Task: estimate the HSE06 result for N on O's site next to Na on Zn's site in wurtzite ZnO (P63mc) (charge +2, spin 1, about C1 symmetry, nucleus: Na with 3 O at 2.13 to 2.21 Å and 1 N at 2.77 Å, part of the defect, 2.77 Å from the atom with the most spin) (remark: the isotropic part lacks core polarization).
Answer: isotropic part of the sodium-23 hyperfine tensor 3.47 MHz and anisotropic ²³Na hyperfine constant b (A∥ = a + 2b) 1.29 MHz

Q: What does HSE06 give for Sn on Si's site next to interstitial Na in α-quartz SiO2 (P3221) (charge 0, spin 1/2, about C1 symmetry, nucleus: Na with 6 O at 2.19 to 2.42 Å, part of the defect, 2.89 Å from the atom with the most spin) (remark: the isotropic part lacks core polarization)?
A: The isotropic part of the sodium-23 hyperfine tensor is 1.35 MHz and the anisotropic ²³Na hyperfine constant b (A∥ = a + 2b) is 0.37 MHz.